Computed values

wurtzite GaN (P6_3mc), complex formed by a sulfur-for-nitrogen substitution and a manganese-for-gallium substitution (SN–MnGa), charge 0, spin 5/2, about Cs symmetry, nucleus: Ga with 4 N at 1.91 to 1.96 Å, 3.02 Å from the atom with the most spin, mean of 2 alike / PBEsol on HSE06 geometries (remark: the isotropic part lacks core polarization) / A_iso(⁶⁹Ga) 8.71 MHz / anisotropic part (A∥ − a_iso)/2 of the ⁶⁹Ga hyperfine interaction 0.65 MHz